Compound	Symmetry	Theory	Calculated E_g [eV]
Ag₃Cl₂F₆Rh	C2/m	HSE06	0.00
Ni3ZnC	Pm-3m	r²SCAN	0.00
K₃O₃Tc	Cmcm	HSE06	3.15
Br₆LiPuTl	P3̄1c	HSE06	1.36